Simulation summary

formula & case & method & shortest interfacial C-Co bond, adsorbate C to substrate Co [Å] & largest C-C bond length change, adsorbed minus free molecule [Å] & largest C-F bond length change upon adsorption [Å] \\
\hline
hexafluorobutadiene adsorbed on bare Co(0001) & coverage 1.19 per nm², intact & r2SCAN+rVV10 & 1.91 & 0.138 & 0.072 \\